Simulation summary

Compound & Symmetry & System & Method & Remark & Fermi contact term for ⁶⁹Ga [MHz] & Dipolar hyperfine coupling T(⁶⁹Ga) (A∥ = A$_{iso}$ + 2T) [MHz] \\
\hline
wurtzite gallium nitride & #186 & complex of gallium-site scandium and gallium-site lithium, charge 0, spin 1, about Cs symmetry, nucleus: Ga with 4 N at 1.93 to 1.96 Å, 1.96 Å from the atom with the most spin, mean of 2 alike & PBEsol on HSE06 geometries & the isotropic part lacks core polarization & -35.4 & 1.07 \\